DFT-r2SCAN gives interstitial F next to interstitial F in wurtzite GaN (space group P63mc) (charge -1, Cs symmetry, atom: the defect's F with the longer distance to its nearest Ga, with 3 Ga and 1 N as neighbours) a highest local vibrational mode (LVM) frequency with only this atom allowed to move of 484 cm-1, an Einstein-oscillator wavenumber ν̃_E for one atom vibrating along its second-stiffest axis in an otherwise rigid lattice of 363 cm-1 and an Einstein wavenumber along the softest principal axis (all other atoms fixed) of 303 cm-1.
DFT-r2SCAN gives a Ca–Si defect pair (Ca_La–Si_Al) in rhombohedral lanthanum aluminate (space group No. 167) (charge 0, C1 symmetry, atom: the defect's Si, with 6 O as neighbours) a highest local vibrational mode (LVM) frequency with only this atom allowed to move of 490 cm-1, an Einstein-oscillator wavenumber ν̃_E for one atom vibrating along its second-stiffest axis in an otherwise rigid lattice of 487 cm-1 and an Einstein wavenumber along the softest principal axis (all other atoms fixed) of 475 cm-1.
DFT-r2SCAN gives antisite N on the B sublattice in h-boron nitride (at the measured lattice, charge +2, D3h symmetry, atom: the defect's N, with 3 N as neighbours) a highest local vibrational mode (LVM) frequency with only this atom allowed to move of 1101 cm-1, an Einstein-oscillator wavenumber ν̃_E for one atom vibrating along its second-stiffest axis in an otherwise rigid lattice of 1097 cm-1 and an Einstein wavenumber along the softest principal axis (all other atoms fixed) of 592 cm-1.
DFT-r2SCAN gives N on O's site next to N on O's site in cubic Sc2O3 (space group Ia-3) (charge +2, C2 symmetry, atom: the other of the defect's two N, with 1 N and 3 Sc as neighbours) a highest local vibrational mode (LVM) frequency with only this atom allowed to move of 1047 cm-1, an Einstein-oscillator wavenumber ν̃_E for one atom vibrating along its second-stiffest axis in an otherwise rigid lattice of 438 cm-1 and an Einstein wavenumber along the softest principal axis (all other atoms fixed) of 270 cm-1.
HSE06 at r²SCAN's lattice gives B on Al's site next to a vacancy of Al in wurtzite AlN (space group P63mc) (charge -1, C1 symmetry, atom: the defect's B, with 4 N as neighbours) a highest local vibrational mode (LVM) frequency with only this atom allowed to move of 737 cm-1.
DFT-r2SCAN predicts that Ge on C's site next to O on C's site in C (space group Fd-3m) (charge -1, C1 symmetry, atom: the defect's O, with 1 C and 1 Ge as neighbours) has a highest local vibrational mode (LVM) frequency with only this atom allowed to move of 1109 cm-1, an Einstein-oscillator wavenumber ν̃_E for one atom vibrating along its second-stiffest axis in an otherwise rigid lattice of 707 cm-1 and an Einstein wavenumber along the softest principal axis (all other atoms fixed) of 433 cm-1.
RPBE at r²SCAN's lattice predicts that an O–Sc defect pair (O_C–Sc_Si) in 4H-silicon carbide (space group No. 186) (4H polytype, charge -1, Cs symmetry, atom: the defect's O, with 2 Si and 1 Sc as neighbours) has a highest local vibrational mode (LVM) frequency with only this atom allowed to move of 754 cm-1.
HSE06 at r²SCAN's lattice predicts that a F–N defect pair (F_O–N_O) in anatase titanium dioxide (space group No. 141) (charge 0, Cs symmetry, atom: the defect's N, with 3 Ti as neighbours) has a highest local vibrational mode (LVM) frequency with only this atom allowed to move of 755 cm-1.